formula & symmetry & theory & result \\
\hline
orthorhombic tungsten manganese boride WMn$_2$B$_4$ & Immm & r2SCAN & magnetization 0.82 T; P(E$_F$) -29 % \\
tetragonal magnesium indium chromium fluoride MgIn$_2$CrF$_6$ & I4/mmm & r²SCAN+U & effective mass of electrons in the (001) plane 0.80 m0; electron m* (∥ c) 0.28 m0 \\
Ti5VFe4 & P4/mmm & r2SCAN & ⟨V$_{Bader}$⟩(Ti) 10.0 Å³; ⟨V$_{Bader}$⟩(V) 16.7 Å³; ⟨V$_{Bader}$⟩(Fe) 16.6 Å³ \\
hexagonal Ti$_4$C$_2$AsTe & P$\bar{6}$m2 & r2SCAN & C$_{11}$ 278 GPa; C$_{12}$ 105 GPa; C$_{13}$ 106 GPa; C$_{33}$ 291 GPa; C$_{44}$ 133 GPa \\
tetragonal Mg-Hf-Ir-Pt compound MgHfIrPt & I$\bar{4}$m2 & r2SCAN & ε′(633 nm) -5.8; Im(ε) at 633 nm 18 \\
rhombohedral strontium platinum germanide Sr$_3$Pt$_8$Ge & R3m & r2SCAN & reflectivity (450 nm) 53 %; reflectivity (550 nm) 53 %; reflectivity (633 nm) 54 %; reflectivity (650 nm) 54 % \\
orthorhombic lanthanum aluminum silicide La$_3$Al$_3$Si$_2$ & Cmcm & r2SCAN & formation energy per atom -0.64 eV atom⁻¹ \\
Sc2Rh5Sb & Pbam & r2SCAN & electron occupation of the 5p subshell per antimony atom 3.3; E$_F$-referenced center of mass of the occupied Sb 5p partial DOS -4.56 eV \\
orthorhombic Ca-Cu-Ga compound CaCu$_5$Ga$_2$ & Immm & r2SCAN & volume 15.4 A^3/atom \\
tetragonal La-Rh-Sn compound La$_5$Rh$_2$Sn & I4/mcm & r2SCAN & La 5d partial density of states at the Fermi level per eV per La atom 0.87; La 4f partial density of states at the Fermi level per eV per La atom 0.082; Rh 4d partial density of states at the Fermi level per eV per Rh atom 0.25; Sn 5s partial density of states at the Fermi level per eV per Sn atom 0.024; Sn 5p partial density of states at the Fermi level per eV per Sn atom 0.31 \\
orthorhombic NaGa(TeO$_3$)$_2$ & Pbca & r²SCAN shifted to the HSE06 gap & direct absorption edge (α = 1 μm⁻¹) 4.55 eV; computed absorption onset relative to the band gap 0.19 eV; direct absorption edge (α = 10 μm⁻¹) 4.80 eV; α$_{dir}$(589 nm) 0.00 per μm; ideal solar cell efficiency for a 0.5 μm thick absorber with direct absorption only 0.0 % \\
rhombohedral calcium iridium oxide CaIrO$_3$ & R$\bar{3}$ & r2SCAN & Ca 3d partial density of states at the Fermi level per eV per Ca atom 0.009; Ir 5d partial density of states at the Fermi level per eV per Ir atom 0.24; O 2p partial density of states at the Fermi level per eV per O atom 0.045 \\
rhombohedral rubidium sodium mercury iodide RbNaHg$_2$I$_6$ & R3 & r²SCAN+rVV10 & abs(C$_Q$) for Na 0.470 MHz; highest pure quadrupole resonance frequency of sodium 0.235 MHz \\
orthorhombic Hf-Ir-Zn compound Hf$_3$Ir$_2$Zn & Cmmm & r2SCAN & reflectivity (450 nm) 40 %; reflectivity (550 nm) 53 %; reflectivity (633 nm) 56 %; reflectivity (650 nm) 56 % \\
monoclinic Au-In-Al compound Au$_3$InAl & P2$_1$/m & r2SCAN & computed E$_g$ 0.00 eV \\
tetragonal YbCmV$_2$O$_8$ & I$\bar{4}$m2 & r2SCAN & energy above the convex hull 7 meV atom⁻¹; cohesive energy (E$_{coh}$) 6.27 eV atom⁻¹; theoretical density 6.64 g/cc; M$_{tot}$ 6 μB per formula unit; SOC-corrected formation energy -3.117 eV atom⁻¹ \\
tetragonal lanthanum chromium nitride La$_3$Cr$_2$N$_6$ & I4/mmm & r2SCAN & net magnetic moment μ 0.00 μB/atom \\
rhombohedral silver rhenium bromide Ag$_6$ReBr$_{12}$ & R$\bar{3}$ & r²SCAN+rVV10 & m(Ag) -0.09 μ_B; m(Re) 1.58 μ_B \\
tetragonal scandium cobalt tin boride Sc$_2$Co$_5$SnB$_2$ & P4/mbm & r2SCAN & density of states at the Fermi level with spin-orbit coupling 0.27 per eV per atom \\
cubic rubidium aluminum hydride Rb$_3$AlH$_6$ & Fm$\bar{3}$m & r²SCAN shifted to the HSE06 gap & direct absorption edge (α = 10 μm⁻¹) 4.99 eV; α$_{dir}$(589 nm) 0.00 per μm; ideal solar cell efficiency for a 0.5 μm thick absorber with direct absorption only 0.0 % \\
BaAg2Al6 & P4/mmm & r2SCAN & formation energy per atom -0.12 eV atom⁻¹ \\
orthorhombic barium phosphide Ba$_{11}$P$_{10}$ & Immm & r²SCAN+rVV10 & effective mass of holes in the b direction 2.4 m0; hole eff. mass (c direction) 3.0 m0; a-axis hole mass m$_h$,a 3.6 m0 \\
Rb2MgGeBr6 & Fm-3m & r²SCAN+rVV10 & electron occupation of the 4p subshell per rubidium atom 6.0; VBM-referenced center of mass of the occupied Rb 4p partial DOS -9.95 eV; electron occupation of the 4s subshell per germanium atom 2.0; VBM-referenced center of mass of the occupied Ge 4s partial DOS -5.92 eV; electron occupation of the 4p subshell per germanium atom 1.6; electron occupation of the 4p subshell per bromine atom 5.6 \\
monoclinic Ca-La-Ir compound Ca$_3$La$_2$Ir$_2$ & C2/m & r2SCAN & ε′(633 nm) 0.21; Im(ε) at 633 nm 12 \\